Mg3CdZn4O8 (Pm, no. 6), +1% strain applied along the [001] axis / DFT (PBEsol) / atomic volume: 12 Å³ per atom